Calculated properties

Calculations on triclinic Se₅S₄ [P1] with PBE+D3(BJ) (remark: doubtful: the cell and its end members may not have kept one structure) yield a mixing energy relative to Se and S in the P3121 structure of 32.80 meV atom⁻¹.
Calculations on triclinic Se₂S [P1] with optB88-vdW yield a mixing energy relative to Se and S in the P3121 structure of 22.48 meV atom⁻¹.
With optB88-vdW, we obtain for monoclinic SeS₅ [C2] a mixing energy relative to Se and S in the P3121 structure of 13.24 meV atom⁻¹.
With PBE+D3(BJ), we obtain for SeS2 [C2] a mixing energy relative to Se and S in the P3121 structure of 27.34 meV atom⁻¹.
With PET-OMat-S (machine-learned potential), we obtain for monoclinic SeS₁₁ [C2] (remark: doubtful: it includes the strain energy of another functional's geometry) a mixing energy relative to Se and S in the P3121 structure of 9.957 meV atom⁻¹.
With LDA, we obtain for triclinic Se₂S₇ [P1] (remark: doubtful: it includes the strain energy of another functional's geometry) a mixing energy relative to Se and S in the P3121 structure of 19.71 meV atom⁻¹.
Calculations on monoclinic SeS (selenium monosulfide) [P2] with r2SCAN+rVV10 (remark: doubtful: it includes the strain energy of another functional's geometry) yield a mixing energy relative to Se and S in the P3121 structure of 35.45 meV atom⁻¹.